DFT results

When a Zn atom (bonded to 4 O; 2.67 Å from the defect) at interstitial H (charge +1; as a hydroxyl; nearest metals Zn at 2.5 Å, Zn at 2.6 Å, Zn at 2.6 Å, Zn at 2.7 Å and Zn at 2.9 Å) in amorphous In-Zn-O with In:Zn = 1:2 is calculated with r2SCAN (remark: not checked against measurements; a learned potential made the glass; without the cell's charged background, about 0.2 eV higher per unit of positive charge; with the core hole its sign may differ), the initial-state Zn 1s binding-energy shift (relative to its element's mean in the defect-free film) is 0.27 eV and the initial-state Zn 1s binding-energy shift (relative to the same atom without the defect) is 0.18 eV. When a Zn atom (bonded to 4 O; 3.20 Å from the defect) at two interstitial H from a split H2 (charge 0; as one H on metal and a hydroxyl; the metals nearest to either H are Zn at 1.6 Å, Zn at 2.4 Å, Zn at 2.5 Å, In at 2.6 Å and In at 2.7 Å) in amorphous In-Zn-O with In:Zn = 1:5 is calculated with r2SCAN (remark: not checked against measurements; a learned potential made the glass; includes a lasting rearrangement of the glass; with the core hole its sign may differ), the initial-state Zn 1s binding-energy shift (relative to its element's mean in the defect-free film) is -0.52 eV and the initial-state Zn 1s binding-energy shift (relative to the same atom without the defect) is -0.22 eV.